Computed values

Calculations on BiNi2Te2 (P63/mmc) with r2SCAN+rVV10 yield a λ at the reflectance dip of 520 nm and a R at the reflectance dip of 53 %.

With r2SCAN meta-GGA, we obtain for Ti₆RhSn₂ (P6̄2m, No. 189) a λ at the reflectance dip of 510 nm and a R at the reflectance dip of 47 %.

Calculations on Rb₂Sc₂Bi₂S (I4/mmm, No. 139) with r2SCAN+rVV10 yield a λ at the reflectance dip of 630 nm and a R at the reflectance dip of 31 %.

With r2SCAN meta-GGA, we obtain for MgTiNiCu (F4̄3m, No. 216) a λ at the reflectance dip of 450 nm and a R at the reflectance dip of 42 %.

Calculations on Ni₂CuSb (I4/mmm, No. 139) with r2SCAN meta-GGA yield a λ at the reflectance dip of 640 nm and a R at the reflectance dip of 26 %.

With r2SCAN meta-GGA, we obtain for Ti₃NbPd₂ (P4/mmm, No. 123) a λ at the reflectance dip of 400 nm and a R at the reflectance dip of 47 %.

With r2SCAN meta-GGA, we obtain for CaRu2Ga3 (P6/mmm) a λ at the reflectance dip of 600 nm and a R at the reflectance dip of 38 %.

Calculations on Ba₂Pt₄CuSb₃ (P4̄m2, No. 115) with r2SCAN meta-GGA yield a λ at the reflectance dip of 420 nm and a R at the reflectance dip of 35 %.

With r2SCAN meta-GGA, we obtain for MgPtAuIn (F4̄3m, No. 216) a λ at the reflectance dip of 650 nm and a R at the reflectance dip of 59 %.

With r2SCAN meta-GGA, we obtain for B2 YbZn (Pm3̄m, No. 221) a λ at the reflectance dip of 520 nm and a R at the reflectance dip of 47 %.

With r2SCAN+rVV10, we obtain for AgCuPSe₄ (I4̄, No. 82) a λ at the reflectance dip of 460 nm and a R at the reflectance dip of 21 %.

Calculations on BaRh₂In₅ (Immm, No. 71) with r2SCAN meta-GGA yield a λ at the reflectance dip of 410 nm and a R at the reflectance dip of 38 %.

With r2SCAN meta-GGA, we obtain for Ru₂CuZn (P4mm, No. 99) a λ at the reflectance dip of 620 nm and a R at the reflectance dip of 63 %.

Calculations on Ca₄Cu₃Ag (Pmm2, No. 25) with r2SCAN meta-GGA yield a λ at the reflectance dip of 660 nm and a R at the reflectance dip of 64 %.

With r2SCAN meta-GGA, we obtain for La₃Ni₂Sn₄ (C2/m, No. 12) a λ at the reflectance dip of 400 nm and a R at the reflectance dip of 44 %.

Calculations on FeRh₃Ga₂ (P4/mmm, No. 123) with r2SCAN meta-GGA yield a λ at the reflectance dip of 660 nm and a R at the reflectance dip of 48 %.

With r2SCAN meta-GGA, we obtain for MgPdAgAl (F-43m) a λ at the reflectance dip of 510 nm and a R at the reflectance dip of 21 %.

Calculations on Ti₄ZnInC₂ (P6̄m2, No. 187) with r2SCAN meta-GGA yield a λ at the reflectance dip of 690 nm and a R at the reflectance dip of 41 %.

With r2SCAN meta-GGA, we obtain for Mg₂Ir₂In (P4/mbm, No. 127) a λ at the reflectance dip of 410 nm and a R at the reflectance dip of 43 %.

With r2SCAN meta-GGA, we obtain for LaRuRhP₂ (I4̄m2, No. 119) a λ at the reflectance dip of 530 nm and a R at the reflectance dip of 44 %.

Calculations on MgZnAl (P-62m) with r2SCAN meta-GGA yield a λ at the reflectance dip of 570 nm and a R at the reflectance dip of 67 %.

Calculations on SrPt₂Bi₄ (P4₂/mnm, No. 136) with r2SCAN+rVV10 yield a λ at the reflectance dip of 420 nm and a R at the reflectance dip of 48 %.

Calculations on CuPd₂Te₂ (Ibam, No. 72) with r2SCAN meta-GGA yield a λ at the reflectance dip of 440 nm and a R at the reflectance dip of 40 %.

With r2SCAN meta-GGA, we obtain for Ti₄InC₂Bi (P6̄m2, No. 187) a λ at the reflectance dip of 460 nm and a R at the reflectance dip of 41 %.